cubic Laves phase TiCr2, r2SCAN lattice parameters and atomic positions | HSE06 | resistivity–mean free path product, constant-λ approximation: 13.6 ×10⁻¹⁶ Ω m²
gas-phase reaction P(NEtMe)3 → PH(NEtMe)2 + MeN=CHMe | PBE0-D3(BJ) (remark: not checked against measurements) | ΔH^‡(298 K), single step: 253.1 kJ/mol | activation entropy ΔS‡ at T = 298 K and p = 1 bar for a single step: 1 J/(mol K)
wurtzite-type ZnO with lithium substituted on 8.33% and scandium on 8.33% of the cation sites, 0 GPa, Zn40Li4Sc4O48 quasirandom supercell, single configuration | r2SCAN+rVV10 | mean Born effective charge of Zn, ⊥ c: 2.06 e | mean c-axis Born effective charge of Zn: 2.09 e | mean Born effective charge of Li, ⊥ c: 1.04 e | mean c-axis Born effective charge of Li: 1.08 e | mean Born effective charge of Sc, ⊥ c: 3.24 e | mean c-axis Born effective charge of Sc: 3.47 e
Ti substituting for one Si atom at a depth of 4.2 Å in Si-terminated RhSi(011) (MnP structure), indices refer to a cell with b < a < c | RPBE on rescaled rev-vdW-DF2 geometries (remark: the same calculation in rev-vdW-DF2 missed its lab check on pure metals) | E_sub (Ti replacing Si, solid Ti and Si as references): 1.09 eV
amorphous In-Zn-O with In:Zn = 1:3, O atom (bonded to 1 In and 3 Zn; 3.06 Å from the defect) at an O vacancy holding one H (charge +1; as H on metal; the missing O was bonded to 2 In and 2 Zn; nearest metals Zn at 1.8 Å, Zn at 2.3 Å, In at 2.5 Å, In at 2.6 Å and Zn at 2.8 Å) | HSE06 on r2SCAN geometries (remark: such values missed their lab check; a learned potential made the glass; the sign means little, as η is near 1) | ¹⁷O QCC (C_Q): 2.26 MHz
amorphous Ga-Zn-O with Ga:Zn = 1:2, O atom (bonded to 4 Zn; 3.92 Å from the defect) at an O vacancy (charge 0; the missing O was bonded to 2 Ga and 1 Zn; nearest metals Ga at 1.6 Å, Ga at 1.6 Å, Zn at 2.9 Å, Zn at 3.4 Å and Zn at 3.4 Å) | r2SCAN (remark: such values missed their lab check; a learned potential made the glass; includes a lasting rearrangement of the glass) | ¹⁷O QCC (C_Q): 4.58 MHz | quadrupolar asymmetry: 0.14
InCl3 adsorption complex on clean Co(0001), undissociated, 1.19 molecules/nm² | r2SCAN+rVV10 (remark: at best metastable, as a reacted form is lower in r2SCAN+rVV10) | net atoms-in-molecules (Bader) charge on the adsorbate: -0.62 e | Φ(with adsorbate) − Φ(without adsorbate): 0.17 eV | adsorbate spin magnetic moment from Hirshfeld partitioning (absolute value): 0.05 μB
Cu at the Σ7 (321)[-111] symmetric tilt grain boundary in fcc Al, 0.84 solute atoms per nm² | r2SCAN (remark: this method missed its lab check) | energy change on moving the solute from its most stable bulk Al site to the most stable segregation site (negative if bound): -0.45 eV
m-HfO2, ruthenium atom occupying a hafnium lattice site, charge -3, spin 1/2, about C1 symmetry, nucleus: O with 2 Hf at 1.93 to 1.94 Å, 3.13 Å from the atom with the most spin | DD-PBE0 on HSE06 geometries (remark: this charge is never the stable one) | isotropic hyperfine interaction with the oxygen-17 nucleus: -2.63 MHz | axial component of the ¹⁷O hyperfine tensor, (A∥ − A_iso)/2: -0.92 MHz | CQ(¹⁷O): 1.31 MHz | N↑ − N↓ in the atom's Voronoi cell: 0.006 electrons
amorphous Ga-Zn-O with Ga:Zn = 1:5, metal with a share of the trapped electrons at an O vacancy (charge 0) | HSE06 on r2SCAN geometries (remark: such values missed their lab check; a learned potential made the glass) | absolute ⁷¹Ga C_Q (mean of 4 sites where that metal is Ga): 15.3 MHz | lowest gallium-71 quadrupolar coupling magnitude C_Q across 4 sites where the atom is gallium: 9.4 MHz | highest gallium-71 quadrupolar coupling magnitude C_Q across 4 sites where the atom is gallium: 19.2 MHz | 1σ site-to-site scatter of the unsigned ⁷¹Ga quadrupole coupling C_Q (e²qQ/h) for 4 sites where the atom in question is Ga: 4.1 MHz
added Li atom in organosilicate glass (SiCOH), methyl-to-silicon ratio 2:3, defect charge +1, energetically preferred site of each cell, arithmetic mean over cells | r2SCAN (remark: the glass is a bond-switching model) | Bader charge on the Li atom: 0.91 e | net spin magnetization: 0 μB
P21/c Hf0.75Zr0.25O2 with 12.5% of the cations replaced by La, charge-balanced by O vacancies at 3.12% site concentration, 0 GPa, Hf21Zr7La4O62 quasirandom supercell, single configuration | PBEsol (remark: not checked against measurements) | shortest axis of the pseudocubic unit cell: 5.187 Å | pseudocubic lattice parameter bpc, with apc ≤ bpc ≤ cpc: 5.233 Å | longest edge of the pseudocubic cell: 5.333 Å
reaction Al(iPr-amd)Cl* → Al(iPr-amd)* + Cl* on Al/Co-terminated CoAl(110), iPr-amd: N,N'-diisopropylacetamidinate | harmonic transition-state theory on optB88-vdW//rev-vdW-DF2 (remark: the same calculation in rev-vdW-DF2 missed its lab check on barriers; the program warned about an electronic state) | log10 of the rate constant of the forward reaction in s⁻¹ at 200 °C: 11.1 | log10 of the rate constant of the forward reaction in s⁻¹ at 300 °C: 11.4 | log10 of the rate constant of the forward reaction in s⁻¹ at 400 °C: 11.6 | 300 °C reverse rate constant per site at unit coverages, log10(k/s⁻¹): 10.8
α-Al2O3 (R-3c), vacancy on O's site, charge +2, no free-carrier scattering, 1e20 defects/cm³, 300 K, relaxation-time approximation | r2SCAN + T-matrix and Boltzmann transport (remark: this method missed its lab check on dopants that give free carriers; the defect's scattering is probably a little low; a lower structure may have been missed; this charge state may not be the stable one) | cut-off frequency below which phonon modes account for 50% of the lattice heat conduction: 4.4 THz | phonon mean free path at 50% cumulative thermal conductivity: 60 nm
rutile TiO2 with 2 Ga for Ti and 1 O vacancy in 8 formula units, lowest arrangement found, (001) film at -2% biaxial strain, space group Cm, the ideal rutile cell's axes a ≤ b | PBEsol on r2SCAN+rVV10 geometries (remark: not checked against measurements) | average oxygen Born charge along a: -2.82 e | avg. O Born effective charge (BEC, bb component): -2.82 e | site-averaged BEC of O along c: -3.19 e
bare W(110), reaction [CH3O3S]* + MoCl5 → Cl* + [CH3O3S]MoCl4* at a full inhibitor layer of methanesulfonic acid (bound by MeSO3H → CH3SO3* + ½ H2; 6.1 per nm²), 1.48 nm² cell, gas at 10 Pa | transition-state theory on rev-vdW-DF2//r2SCAN+rVV10 (remark: not checked against measurements; each molecule is taken to wait as the bound ion; from a constrained structure, not a true saddle; the adsorbed precursor is ionized, so this holds only at about one per cell; the final products' energy is unknown; with estimated vibrations) | common logarithm of the net per-site reaction rate in s⁻¹ at 250 °C, competition from other reactions ignored: -33.0 | common logarithm of the net per-site reaction rate in s⁻¹ at 400 °C, competition from other reactions ignored: -24.7 | common logarithm of the net per-site reaction rate in s⁻¹ at 550 °C, competition from other reactions ignored: -20.4